DFT results

| Compound | Symmetry | System | Functional | Remark | Result |
|---|---|---|---|---|---|
| baddeleyite (ZrO2) | - | niobium–hydrogen defect pair (Nb_Zr–H_i), q = 0 | r2SCAN meta-GGA | such values missed their lab check | initial-state O 1s binding-energy shift from the perfect crystal (mean over 3 atoms 3.0 Å from the defect's centre) -0.01 eV; initial-state O 1s binding-energy shift from the perfect crystal (one atom 3.6 Å from the defect's centre) 0.00 eV; initial-state O 1s binding-energy shift from the perfect crystal (one atom 4.4 Å from the defect's centre) 0.10 eV |
| β-Ga2O3 | C2/m | aluminum–beryllium defect pair (AlGa–BeGa), -1 charge state, on two gallium sites, the first with 6 oxygen neighbors at 1.94–2.07 Å, the second with 4 at 1.84–1.87 Å | r2SCAN meta-GGA | such values missed their lab check | initial-state O 1s binding-energy shift from the perfect crystal (one atom 0.9 Å from the defect's centre) -1.16 eV; initial-state O 1s binding-energy shift from the perfect crystal (one atom 2.1 Å from the defect's centre) -1.00 eV; initial-state O 1s binding-energy shift from the perfect crystal (one atom 2.2 Å from the defect's centre) -0.46 eV; initial-state O 1s binding-energy shift from the perfect crystal (one atom 2.3 Å from the defect's centre) -0.44 eV; initial-state O 1s binding-energy shift from the perfect crystal (mean over 2 atoms 2.8 Å from the defect's centre) -0.49 eV; initial-state O 1s binding-energy shift from the perfect crystal (one atom 2.9 Å from the defect's centre) -0.96 eV |
| HfZrO4 | Pc | silicon–strontium defect pair (SiHf–SrHf), polar orthorhombic phase, alternating Hf/Zr (001) layers, charge state -2 | r2SCAN meta-GGA | such values missed their lab check | initial-state O 1s binding-energy shift from the perfect crystal (one atom 1.3 Å from the defect's centre) -0.22 eV; initial-state O 1s binding-energy shift from the perfect crystal (one atom 1.8 Å from the defect's centre) 0.35 eV; initial-state O 1s binding-energy shift from the perfect crystal (one atom 2.2 Å from the defect's centre) 0.18 eV; initial-state O 1s binding-energy shift from the perfect crystal (one atom 2.6 Å from the defect's centre) -0.61 eV; initial-state O 1s binding-energy shift from the perfect crystal (one atom 2.8 Å from the defect's centre, the lower in value of 2 sorts there) -0.64 eV; initial-state O 1s binding-energy shift from the perfect crystal (one atom 2.8 Å from the defect's centre, the higher in value of 2 sorts there) -0.42 eV |